At the HSE06 ΔSCF on r2SCAN+rVV10 geometries level, an F atom (bonded to 2 La of the surface) of reacted F2 (split into 2 × F (on La)) on adsorbate-free hexagonal La2O3(0001) (coverage 0.83 × 10¹⁴ cm⁻²) (remark: its lab check passed, but had no case like this; other products may be lower; a little less sure, as it converged slowly) shows a binding energy E_b of the fluorine 1s level with respect to the vacuum level of the surface without adsorbates (calibrated to one measured line) of 688.18 eV.

According to r2SCAN ΔSCF on r2SCAN+rVV10 geometries, an F atom (in a molecule with no bond to the surface; bonded to Cl) of intact adsorbed ClF3 on α-Al2O3 (0001) (hydroxylated, bridging OH: 15.3 nm⁻²) (coverage 0.73 × 10¹⁴ cm⁻²) (remark: its lab check passed, but had no case like this; less sure, as electrons probably drifted into a level that the hole pulls down; a charge-transfer final state, so the main line may lie higher) has a binding energy E_b of the fluorine 1s level with respect to the vacuum level of the surface without adsorbates (calibrated to one measured line) of 689.59 eV.

At the PBEsol ΔSCF on r2SCAN+rVV10 geometries level, a surface F atom (bonded to Al, and to B of the adsorbate; level with the adsorbate-free surface's top heavy atom) beside intact adsorbed BCl3 on (0001) surface of AlN with three fluorine atoms for every four outermost aluminum atoms (coverage 1.00 × 10¹⁴ cm⁻²) (remark: its lab check passed, but had no case like this; the slab has an unscreened polarization field; the slab's own field lowers the top's lines by roughly 0.55 eV against the substrate's; a bond of the surface opens) shows a binding energy E_b of the fluorine 1s level with respect to the vacuum level of the surface without adsorbates (calibrated to one measured line) of 694.06 eV.

At the PBEsol ΔSCF on HSE06 geometries level, an added F atom (bonded to 1 Ge at 1.72 Å; 0.9 Å into the amorphous HfO2 from the interface) at a Ge dangling bond (backed by two Ge and one O) with added F (charge 0; 0.2 Å into the amorphous HfO2 from the interface) in a stack of HfO2-covered Ge(001) (remark: atoms' shifts narrowly missed their lab check; one small model of the interface) shows a Ge-VBM-referenced F 1s binding energy E_b with single-line calibration to experiment of 684.59 eV.